compound	space group	system	functional	remark	result
NiZn2Al	P3m1	-	r2SCAN meta-GGA	-	enthalpy of formation -0.3 eV/atom
NiCr2GeO6	#146	-	r2SCAN+U	-	theoretical energy band gap 2.9 eV
intermetallic RhPd2	#164	-	r2SCAN meta-GGA	the magnetic order is undecided	magnetic moment 0.3 μB per atom
BeWN2 (beryllium tungsten nitride)	#186	-	AFQMC on cohesion (against r2SCAN)	-	AFQMC correction to the cohesive energy 0.16 eV/atom
Co2CrGe Heusler alloy	-	-	r2SCAN+rVV10	-	magnetic moment 1.0 μB per atom
Cu2Mn(PO4)2	P1	-	r2SCAN+U	-	D_calc 4.28 g/cm^3; energy above the lowest-energy combination of other phases 25 meV atom⁻¹
Mn3Al2Si	C2/m	-	r2SCAN meta-GGA	-	magnetic moment 0.0 μB per atom
TaV2C2 (tantalum vanadium carbide)	#166	-	r2SCAN meta-GGA	-	volume per atom 11 Å3/atom
Ba5Mo2Tc3O15 (barium molybdenum technetium oxide)	#194	-	SCAN	-	enthalpy of formation -2.5 eV/atom
Co8Al	I4/mmm	-	r2SCAN meta-GGA	-	volume per atom 11 Å3/atom
CoGa2O5	C2/m	-	r2SCAN+U	-	volume per atom 10 Å3/atom
NbPdS3 (niobium palladium sulfide)	#148	-	r2SCAN+rVV10	-	enthalpy of formation -0.9 eV/atom
Sc2Ag3Sb3 (scandium silver antimonide)	#161	-	r2SCAN meta-GGA	-	volume per atom 24 Å3/atom
SrLaAlO4 (strontium lanthanum aluminum oxide)	#107	-	r2SCAN meta-GGA	-	volume per atom 13 Å3/atom
intermetallic In3Bi	#148	no spin	r2SCAN+rVV10	-	volume per atom 28 Å3/atom
SnGeSeS	#11	-	HSE06 hybrid DFT	-	theoretical min. direct gap 1.50 eV
Sr5As2S2	#12	-	r2SCAN meta-GGA	-	magnetic moment 0.0 μB per atom
NaGaTe2 (sodium gallium telluride)	#33	-	r2SCANh	-	theoretical min. direct gap 2.53 eV; theoretical E_gap with SO coupling 2.27 eV; D_calc 4.23 g/cm^3; energy above the lowest-energy combination of other phases 15 meV atom⁻¹
Rb4WS5 (rubidium tungsten sulfide)	#11	-	HSE06 hybrid DFT	-	theoretical energy band gap 1.4 eV
YZnAsO	#129	-	HSE06 hybrid DFT	-	magnetic moment 0.0 μB per atom
Bi2Cu4Te3Se2 (0001)	#166	-	r2SCAN meta-GGA	-	work function 4.0 eV
TiNb3Te6 (titanium niobium telluride)	#182	-	r2SCAN meta-GGA	-	D_calc 7.08 g/cm^3; energy above the lowest-energy combination of other phases 10 meV atom⁻¹; cohesive energy 4.39 eV/atom; Fermi-level density of states 0.46 per eV per atom
Mg4V3O7 (magnesium vanadium oxide)	#139	-	r2SCAN+U	-	elastic shear modulus 122 GPa; E 297 GPa
Co4MnO8 (cobalt manganese oxide)	#14	-	HSE06 hybrid DFT	-	theoretical energy band gap 2.4 eV